First-principles data

Compound, Space group, Case, Method, Remark, Result
Pb₃Lu₅, "P6₃/mcm, no. 193", r2SCAN-relaxed structure, PBEsol + Boltzmann transport with a constant mean free path, the same calculation in r2SCAN missed its lab check, effective carrier density derived from the magnitude of the averaged Hall coefficient at 295 K 0.704 ×10²² cm⁻³; μ_H/λ at 295 K (mean free path λ in nm) 2.21 cm²/(V s)
"SOCl₂ on the bare CoSi₂(111) surface, terminated by a complete Si-Co-Si trilayer", -, "coverage 0.91 per nm², reacted: split into SO (on Co and Si) and 2 × Cl (on Co and Si), 2 S-Cl bonds opened", r²SCAN+rVV10, not checked against measurements; other products may be lower, "energy of reactive adsorption from the gas phase, negative for exothermic adsorption -5.22 eV"
interstitial N at the coincidence interface of B20 CoSi(001) with TiN(001), -, "one solute atom per 0.77 nm², matched at 4:9 surface cells, rotated by 0°, TiN strained by -2.4% and -2.4%", DFT (PBEsol), "the same calculation in r2SCAN missed its lab check; an idealized interface, with no sites tried inside the TiN; the interface was relaxed in a higher electronic state", "change in ideal work of separation per segregant atom, Rice-Wang thermodynamic model, segregant on the CoSi fracture surface (negative if embrittling) 0.33 eV"
elementary step AlH₂Cl* + * → AlH₂* + Cl* on W(110), -, -, harmonic transition-state theory on RPBE//rev-vdW-DF2, "the barrier may be far too high, as the path may not begin at the reactant's lowest pose", "decadic logarithm of the forward rate coefficient in s⁻¹ at 200 °C 1.9; decadic logarithm of the forward rate coefficient in s⁻¹ at 300 °C 3.7; decadic logarithm of the forward rate coefficient in s⁻¹ at 400 °C 5.0; log10 of the site-normalized backward rate constant in s⁻¹ at unit coverages, 300 °C 6.8; reactive sticking coefficient at 300 °C (log10) 0.0"
"clean strained-Si (001) surface (2×1, −3.0% in-plane strain)", -, "reaction In (adatom) + Si (top layer) → In (top layer) + Si (adatom) (incorporation of an adatom), A = 2.22 nm² per surface cell", r²SCAN+rVV10, not checked against measurements; includes a rearrangement of the surface, reaction energy for incorporation (negative = exothermic) 0.83 eV
Mo((CH3)3CN)2(N(CH3)2)2 adsorbed on Mo(110) precovered with 24.0 B per nm², -, in-plane cell area 1.75 nm², RPBE//rev-vdW-DF2, the same calculation in rev-vdW-DF2 missed its lab check on clean surfaces; the search may have missed a lower arrangement of the layer, "surface binding energy of the adsorbate, E_b (negative if bound) -1.05 eV"
isolated neutral Br–Sr diatomic system, -, "most stable electronic state found, plus sign indicates excess positive charge on the Sr side", scalar-relativistic r²SCAN, -, dipole moment function μ(R) at R = 2.2 Å 2.75 D; dipole moment function μ(R) at R = 2.4 Å 3.38 D
isolated neutral Be–Au diatomic system, -, "lowest-energy state found, separate α and β spatial orbitals", scalar-relativistic r²SCAN, -, number of spin-up minus spin-down electrons with the atoms 1.6 Å apart 1; number of spin-up minus spin-down electrons with the atoms 1.8 Å apart 1
the gas-phase dissociative electron attachment e⁻ + InH2F → InH2 + F⁻, -, -, B2GP-PLYP-D3(BJ)//ωB97X-D3(BJ), not checked against measurements, thermochemical threshold E_th(0 K) 1.72 eV
electron-induced dipolar dissociation of gaseous ReI₅ into I⁻ and ReI₄⁺, -, -, PBE0-D3(BJ)//ωB97X-D3(BJ), not checked against measurements, thermochemical threshold E_th(0 K) 5.90 eV
"aqueous Si–O bond cleavage by H2O, assisted by HF, in the low-k organosilicate model cluster Si(OSiH₃)₂(CH₃)-OSiH₃", -, "3 extra explicit H2O, [etchant] = 1 M, associative alternative to the lowest pathway found", r²SCAN-D4/SMD//B3LYP-D4, this method missed its lab check, maximum Gibbs energy rise from the reactants or any minimum to a later transition state at 25 °C 94.2 kJ mol⁻¹
B at the coincidence interface of Rh(111) with Ta-terminated WC-type TaN(0001), -, "one solute atom per 1.00 nm², matched at 16:13 surface cells, rotated by 13.9°, TaN strained by 1.5% and 1.5%", RPBE, "not checked against measurements; an idealized interface, with no sites tried inside the TaN", "segregation energy at the most stable site, relative to an interstitial site in bulk Rh (negative = favorable segregation) -0.28 eV"
acac adsorbed on Ir(111), -, acac: acetylacetonate, rev-vdW-DF2, -, shortest O–Ir bond length between adsorbate and surface 2.02 Å; shortest C–Ir bond length between adsorbate and surface 2.13 Å; d_max(C-C) within the adsorbate 1.56 Å; maximum C-O bond length within the adsorbate 1.38 Å
β-gallia, -, "Zn_Ga-V_Ga pair, in the lowest-energy configuration along its migration path", hybrid DFT (HSE06), the pair may not be bound; a rival form or path lies close; not checked against measurements, "algebraically smallest eigenvalue of P_ij, the elastic dipole tensor, in the -4 charge state with E_F at the valence-band edge (positive if the crystal expands) 2.3 eV; middle principal elastic dipole moment at charge -4, Fermi level at VBM (sign convention: positive expands the crystal) 12.8 eV; largest principal value of the elastic dipole tensor in charge state -4 with the Fermi level at the VBM (positive for lattice expansion) 15.4 eV"
anatase-type TiO₂ containing 2 oxygen vacancies and 4 Ti-site Ga for every 8 formula units, -, "lowest-energy arrangement identified, zero stress, space group P1, ideal anatase setting with a ≤ b, monodomain, clamped (constant-strain) response at 0 K", DFT-LDA, the same calculation in r2SCAN+rVV10 missed its lab check; the anatase cell is probably only metastable; the anatase cell is partly reconstructed, min. principal dielectric constant (static) 13.0; median eigenvalue of the static permittivity tensor ε_s 18.5; static dielectric constant ε_s (largest principal component) 22.2
the Σ19 (331)[1-10] symmetric tilt grain boundary in bcc Ta, -, -, RPBE, not checked against measurements; may depend on the cell's size, W_sep 3.64 J m⁻²
h-BN-like bulk AlN (layers kept flat) with 25 cat.% In overall and alternating In-containing and In-free basal planes, -, "Al₃₆In₁₂N₄₈ periodic cell, no epitaxial constraint, relaxed lattice", DFT (r2SCAN), not checked against measurements, energy relative to the wurtzite-type (B4) structure 391.4 meV per formula unit
reaction SiC* → C* + Si* on Si-terminated NbSi2(10-12), -, -, RPBE//rev-vdW-DF2, -, activation barrier relative to the adsorbed reactant 1.28 eV
gaseous MoCpBr2⁺, -, "triplet, cation of: dibromo(cyclopentadienyl)molybdenum", B2GP-PLYP-D3(BJ)//ωB97X-D3(BJ), "the singlet is spin-contaminated, so the true gap is probably about twice this", triplet-to-singlet electronic energy change 0.18 eV
gaseous ReF5, -, name: rhenium pentafluoride, ωB97X-D3(BJ), -, Hirshfeld partial charge on rhenium 0.89 e; minimum Hirshfeld charge on a single F atom -0.25 e; maximum Hirshfeld partial charge among the F atoms -0.13 e; Hirshfeld spin population on the Re atom 1.51; minimum F atomic spin population (Hirshfeld) 0.06; most positive spin population of an individual fluorine atom from Hirshfeld analysis 0.16
elementary step SiF₂(CH₃)₂* + * → SiF(CH₃)₂* + F* on Ru(0001), -, -, harmonic transition-state theory on RPBE//rev-vdW-DF2, DFT didn't follow the whole path, "log10 of the site-normalized backward rate constant in s⁻¹ at unit coverages, 300 °C 9.4; reactive sticking coefficient at 300 °C (log10) -17.1"
adsorbate-free MgO(100), -, "ligand transfer O* + SF4 → O-SF3* + F*, which hands F to a top Mg atom (originally bonded to 5 O), surface area of 1.41 nm² per cell", r²SCAN+rVV10, -, "fluorine-magnesium distance in the transition-state geometry, for the bond that forms 1.83 Å; sulfur-oxygen distance in the transition-state geometry, for the bond that forms 1.58 Å; S-F separation at the saddle point (bond broken in the reaction) 2.55 Å; lower limit of the imaginary vibrational frequency at the transition state 135 cm⁻¹"
amorphous In2O3, -, "In atom (bonded to 5 O; 3.21 Å from the defect) at interstitial H (charge -1; as a hydroxyl; nearest metals In at 2.6 Å, In at 2.7 Å, In at 3.0 Å, In at 3.2 Å and In at 3.2 Å)", DFT (r2SCAN), "not checked against measurements; a learned potential made the glass; it may ionize in a larger cell; metals trap two of the electrons, and in HSE06 such forms are almost never as stable as charge +1; includes a lasting rearrangement of the glass; without the cell's charged background, about 0.2 eV higher per unit of positive charge; with the core hole its sign may differ", "In 1s binding energy shift in the initial-state approximation, relative to the In mean in the pristine film 0.25 eV; initial-state chemical shift of the In 1s XPS binding energy from the same atom's defect-free value 0.34 eV"
amorphous InGaZnO₄, -, "Ga atom (bonded to 4 O; 2.62 Å from the defect) at interstitial H (charge -1; as a hydroxyl; nearest metals Zn at 2.4 Å, Ga at 2.6 Å, In at 2.6 Å, In at 2.9 Å and Zn at 3.2 Å)", DFT (r2SCAN), "such values missed their lab check; a learned potential made the glass; it may ionize in a larger cell; metals trap two of the electrons, and in HSE06 such forms are almost never as stable as charge +1; includes a lasting rearrangement of the glass", quadrupole interaction constant C_Q of the ⁷¹Ga nucleus -16.0 MHz; electric field gradient asymmetry parameter 0.41